Computed values

BiOI, sheet
functional: r2SCAN
electron affinity (EA): 4.71 eV

Hf3Br2Cl4 (space group P3m1), (0001) in-plane biaxial strain of -2.25%
functional: PET-OMat-S+D3(BJ) (machine-learned potential)
strain energy per atom: 10.81 meV/atom
avg. in-plane stress (+ = tension): -3.831 GPa

Ga8Se5S3 (space group P3m1), at 2 GPa
functional: HSE06+D3
relative volume variation: -6.859 %

TaV3Cu2 (space group P-1)
functional: PET-OMAD-S (machine-learned potential)
bulk modulus B: 169 GPa